Within HSE06 hybrid DFT, trigonal TiWCrC₃ (No. 156) is found to have an aggregate shear-wave velocity VS of 4.268 km s⁻¹ and a Debye temperature from elastic constants of 660.4 K.
Within PET-OMat-S (machine-learned potential), monoclinic Mg₆Ga₃Si₂Ge (No. 5) is found to have an aggregate shear-wave velocity VS of 2.644 km s⁻¹ and a Debye temperature from elastic constants of 325.6 K.
Within MACE-MPA-0 (machine-learned potential), CaCdBi2S4Br2 (C2/m) is found to have an aggregate shear-wave velocity VS of 1.756 km s⁻¹ and a Debye temperature from elastic constants of 193.8 K.
Within PET-OMAD-S (machine-learned potential), La2RhPtGa6 (Amm2) is found to have an aggregate shear-wave velocity VS of 1.760 km s⁻¹ and a Debye temperature from elastic constants of 219.9 K.
Within SevenNet-l3i5 (machine-learned potential), monoclinic ordered InP₀.₅Sb₀.₅ (No. 8) is found to have an aggregate shear-wave velocity VS of 2.017 km s⁻¹ and a Debye temperature from elastic constants of 212.9 K.
Within GGA-PBEsol, Sc2AsPO6 (R3m) is found to have an aggregate shear-wave velocity VS of 2.859 km s⁻¹ and a Debye temperature from elastic constants of 395.8 K.
orthorhombic Al₄GaN₄As (No. 44) was studied in GGA-PBEsol, where its aggregate shear-wave velocity VS equals 3.827 km s⁻¹ and its Debye temperature from elastic constants equals 550.2 K.
Cd5ZnSe3STe2 (Cm) was studied in PET-MAD-S 1.6+D3(BJ) (machine-learned potential), where its aggregate shear-wave velocity VS equals 1.664 km s⁻¹ and its Debye temperature from elastic constants equals 182.2 K.
Within GGA-PBEsol, tetragonal Cs₄Ca₄SbPAs₂ (No. 107) is found to have an aggregate shear-wave velocity VS of 1.662 km s⁻¹ and a Debye temperature from elastic constants of 165.8 K.
triclinic ZnCd₂Al₂Te₆ (No. 1) was studied in GGA-PBEsol, where its aggregate shear-wave velocity VS equals 1.689 km s⁻¹ and its Debye temperature from elastic constants equals 176.8 K.
Within GGA-PBEsol, monoclinic AgHg₂InSe₃S (No. 8) is found to have an aggregate shear-wave velocity VS of 1.468 km s⁻¹ and a Debye temperature from elastic constants of 164.1 K.
tetragonal HfZrTa₂V₄Ge₄ (No. 107) was studied in MACE-MPA-0 (machine-learned potential), where its aggregate shear-wave velocity VS equals 2.613 km s⁻¹ and its Debye temperature from elastic constants equals 346.6 K.